First-principles data

We ran ωB97X-D3(BJ) on the gas-phase ligand exchange MoH2Cp2 + AlH3 → MoH3Cp + AlH2Cp and found that its activation entropy at 298 K and 1 bar (from separated reactants, triplet path) is -132.4 J/(mol K) and its zero-point contribution to the activation enthalpy (from separated reactants, triplet path) is 4.2 kJ/mol.
When the gas-phase reaction HfCp2Cl2 + HOSiH2OSiH2OH → Hf(OSiH2OSiH2OH)Cp2Cl + HCl (second reactant: a molecular model of a pair of neighbouring silanols; surface modeled: silica) is calculated with ωB97X-D3(BJ), the activation entropy at 298 K and 1 bar (from separated reactants, singlet path) is -222.3 J/(mol K) and the zero-point contribution to the activation enthalpy (from separated reactants, singlet path) is 4.0 kJ/mol.
We ran ωB97X-D3(BJ) on the gas-phase protolysis Rh(C2H4)2Cp + HCOOH → Rh(C2H4)2(HCOO) + CpH and found that its activation entropy at 298 K and 1 bar (from separated reactants, singlet path) is -186.1 J/(mol K) and its zero-point contribution to the activation enthalpy (from separated reactants, singlet path) is -9.9 kJ/mol.
When the gas-phase oxidative addition WCp2 + CH3OH → WH(CH3O)Cp2 is calculated with ωB97X-D3(BJ), the activation entropy at 298 K and 1 bar (from separated reactants, triplet path) is -161.2 J/(mol K) and the zero-point contribution to the activation enthalpy (from separated reactants, triplet path) is -6.7 kJ/mol.
When the gas-phase oxidative addition Mo(CH2CHCH2)Cp(CO) + H2O → MoH(CH2CHCH2)Cp(OH)(CO) is calculated with ωB97X-D3(BJ), the activation entropy at 298 K and 1 bar (from separated reactants, singlet path) is -161.7 J/(mol K) and the zero-point contribution to the activation enthalpy (from separated reactants, singlet path) is 0.0 kJ/mol.
When the gas-phase oxidative addition Rh(CH2CHCH2)(CO)2 + HI → RhH(CH2CHCH2)I(CO)2 is calculated with ωB97X-D3(BJ), the activation entropy at 298 K and 1 bar (from separated reactants, singlet path) is -154.0 J/(mol K) and the zero-point contribution to the activation enthalpy (from separated reactants, singlet path) is 5.0 kJ/mol.
We ran ωB97X-D3(BJ) on the gas-phase oxidative addition MoCp2 + CH4 → MoH(CH3)Cp2 and found that its activation entropy at 298 K and 1 bar (from separated reactants, singlet path) is -171.2 J/(mol K) and its zero-point contribution to the activation enthalpy (from separated reactants, singlet path) is 6.4 kJ/mol.
When gas-phase ligand exchange between SiCl(CH₃)₃ and AlH₃ to form SiH(CH₃)₃ and AlH₂Cl is calculated with ωB97X-D3(BJ), the activation entropy at 298 K and 1 bar (from separated reactants, singlet path) is -148.4 J/(mol K) and the zero-point contribution to the activation enthalpy (from separated reactants, singlet path) is 11.6 kJ/mol.
When the gas-phase reaction SiCl(CH3)3 + Si(OSiH3)3 → Si(CH3)3 + SiCl(OSiH3)3 (second reactant: a molecular model of an E′ centre, which is a threefold Si with an unpaired electron; surface modeled: silica) is calculated with ωB97X-D3(BJ), the activation entropy at 298 K and 1 bar (from separated reactants, doublet path) is -214.5 J/(mol K) and the zero-point contribution to the activation enthalpy (from separated reactants, doublet path) is 6.7 kJ/mol.
We ran ωB97X-D3(BJ) on gas-phase ligand exchange between NbCl₅ and SiH₂I₂ to form NbCl₄I and SiH₂ClI and found that its activation entropy at 298 K and 1 bar (from separated reactants, singlet path) is -179.7 J/(mol K) and its zero-point contribution to the activation enthalpy (from separated reactants, singlet path) is 3.0 kJ/mol.
When the gas-phase reaction Hf(MeCp)2(CH3)2 + cyclo[NHSiH2NHSiH2] → Hf(cyclo[NSiH2NHSiH2])(MeCp)(CH3)2 + MeCpH (second reactant: a molecular model of a silazane ring of two Si; surface modeled: silicon nitride; MeCpH: 1-methylcyclopentadiene) is calculated with ωB97X-D3(BJ) (remark: a structure keeps a stray imaginary mode), the activation entropy at 298 K and 1 bar (from separated reactants, singlet path) is -181.8 J/(mol K) and the zero-point contribution to the activation enthalpy (from separated reactants, singlet path) is -9.3 kJ/mol.
We ran ωB97X-D3(BJ) on gas-phase ligand exchange between AlH(CH₃)₂ and SiH₂Cl₂ to form AlH(CH₃)Cl and SiH₂ClCH₃ and found that its activation entropy at 298 K and 1 bar (from separated reactants, singlet path) is -191.4 J/(mol K) and its zero-point contribution to the activation enthalpy (from separated reactants, singlet path) is 9.5 kJ/mol.
When the gas-phase reaction between IrCl₃ and CH₃ yielding IrCl₂ and CH₃Cl by abstraction is calculated with ωB97X-D3(BJ), the activation entropy at 298 K and 1 bar (from separated reactants, quartet path) is -142.6 J/(mol K) and the zero-point contribution to the activation enthalpy (from separated reactants, quartet path) is 12.1 kJ/mol.
When TaBr₅ + SiHCl₃ → Ta(SiCl₃)Br₄ + HBr (silylation, gas phase) is calculated with ωB97X-D3(BJ), the activation entropy at 298 K and 1 bar (from separated reactants, singlet path) is -180.6 J/(mol K) and the zero-point contribution to the activation enthalpy (from separated reactants, singlet path) is -4.5 kJ/mol.
When gas-phase ligand exchange between Ga(CH₃)₃ and SiCl₄ to form Ga(CH₃)₂Cl and SiCl₃CH₃ is calculated with ωB97X-D3(BJ), the activation entropy at 298 K and 1 bar (from separated reactants, singlet path) is -182.4 J/(mol K) and the zero-point contribution to the activation enthalpy (from separated reactants, singlet path) is 8.3 kJ/mol.
We ran ωB97X-D3(BJ) on gas-phase ligand exchange between WOCl₄ and Si₂H₆ to form WH(O)Cl₃ and SiH₃SiH₂Cl and found that its activation entropy at 298 K and 1 bar (from separated reactants, singlet path) is -162.4 J/(mol K) and its zero-point contribution to the activation enthalpy (from separated reactants, singlet path) is 6.6 kJ/mol.